Simulation summary

1. Al3As6Ga4InSb2 [#8], +1.2% uniaxial strain along [100]: r2SCAN meta-GGA CBM effective mass 0.07 mₑ
2. F6LiRb2Rh [#225]: r2SCAN meta-GGA CBM effective mass 2.97 mₑ